Within HSE06 hybrid DFT, orthorhombic As2 Ga2 O7 Sr1 in Pnma (carriers: electrons) is found to have an electron mass in HSE06, in the lightest direction of 0.69 mₑ, an electron mass in HSE06, in the heaviest direction of 4.12 mₑ, an assured density-of-states mass of the electrons in HSE06 of 2.47 mₑ, a complexity factor of the electrons in HSE06 of 2.6, an assured complexity factor of the electrons in HSE06 of 2.6 and a least vertical distance from the electrons' band to the next, near its edge, in HSE06 of 0.00 eV.